Calculated properties

## Y₃GeTe₂ [C2/m, monoclinic], scandium incorporated on the yttrium sublattice (site 2 of 2), 1 in every 18 substituted
DFT-HSE06 results
density of electronic states g(E) within roughly 0.4 eV on either side of the Fermi level: 0.290 states/eV per atom